DFT results

| crystal | space group | theory | remark | energy of formation [eV per atom] |
|---|---|---|---|---|
| Sr4MnCuO6 | C2/m | DFT (LDA) | doubtful: it includes the strain energy of another functional's geometry | -2.56 |
| Ag4HF3 | Pm-3m | DFT (r2SCAN) | - | -0.72 |
| RbScS2 | P6_3/mmc | PET-OMAD-S+D3(BJ) (machine-learned potential) | - | -1.94 |
| Rb3Bi3Te2SSe3 | Cm | PET-OMat-S (machine-learned potential) | - | -0.70 |
| Ba2AgAu | P3m1 | DFT-PBEsol | - | -0.26 |
| AgCuSi | P-6m2 | RPA@r²SCAN | - | 0.25 |
| Lu6WS12 | R-3 | SevenNet-0 (machine-learned potential) | - | -1.65 |
| HfW2C2 | R-3m | PET-MAD-S 1.6 (machine-learned potential) | - | -0.47 |
| Hg3CdS4 | P-43m | DFT (r2SCAN) | - | -0.38 |
| La2Rh6BC | Fm-3m | MS1 | - | -0.48 |
| Ti3Au2Ga | P4/mmm | hybrid DFT (HSE06) | - | -0.38 |
| MgPtIn | F-43m | SOGGA | - | -0.50 |
| V3Pd2 | I4/mmm | hybrid DFT (HSE06) | doubtful: it includes the strain energy of another functional's geometry | -0.29 |
| Rb2NbO3F | I4mm | SevenNet-0 (machine-learned potential) | - | -2.50 |
| TaS | P-6m2 | hybrid DFT (HSE06) | doubtful: it includes the strain energy of another functional's geometry | -0.78 |
| Ta3VRh4 | I4/mmm | DFT (r2SCAN) | - | -0.46 |
| Sc2N | P63mc | OFR2 | - | -1.43 |
| MgZn5S4Se2 | P3m1 | r²SCAN+rVV10 | doubtful: it includes the strain energy of another functional's geometry | -1.03 |
| AgCu2Pt | I-4m2 | r²SCAN+SOC | - | 0.00 |
| Mg3Zn2Se5 | I-4m2 | DFT-PBEsol | - | -0.99 |
| HgAl2Se2Te2 | C2 | r²SCAN+rVV10 | - | -0.62 |
| TaNbAsN | Pmm2 | vdW-DF3-opt1 | - | -0.68 |
| PbSnSTe | P2/m | SCAN | - | -0.38 |
| InTaO4 | F-43m | DFT (LDA) | doubtful: it includes the strain energy of another functional's geometry | -2.36 |
| RbCsAg3AuP2 | Cm | r²SCAN+SOC | - | -0.28 |
| ordered ZnSe0.5S0.5 | Cm | PET-OMat-S (machine-learned potential) | - | -0.76 |
| B2NAs | Pmn2_1 | RPA@r²SCAN | - | 0.00 |
| Sr2BeAs2 | Cmc2_1 | PET-OMat-S (machine-learned potential) | - | -0.88 |
| Ca2CN2F2 | P-3m1 | DFT-PBEsol | - | -2.24 |
| MnGa2Al6 | P-62m | DFT-PBEsol | - | -0.09 |
| InGaTlSb3 | Cc | r²SCAN+D4 | - | -0.09 |
| NbOBr2I | C2/m | SevenNet-l3i5+D3(BJ) (machine-learned potential) | - | -1.43 |